{"formula": "BaGa(BO₃)F₂", "sg": "P6₃/m", "xc": "DFT-r2SCAN", "electronic permittivity by r2SCAN": 2.83}